First-principles data

When the lithium–copper complex (Li_i–Cu_Ga) in gallium monoarsenide (charge -1, atom: Cu with 4 As at 2.32 to 2.42 Å and 1 Li at 2.38 Å, part of the defect) is calculated with r2SCAN ΔSCF (remark: such values missed their lab check, which had only other elements; one k-point can split like atoms by about 0.3 eV), the Cu 2p XPS chemical shift vs. Cu on the Ga site (q = -2) is 0.49 eV, the initial-state Cu 2p binding-energy shift with respect to the Cu_Ga defect with charge -2 is 0.40 eV and the final-state relaxation contribution to the Cu 2p BE shift (reference: Cu on the Ga sublattice at charge -2) is 0.09 eV.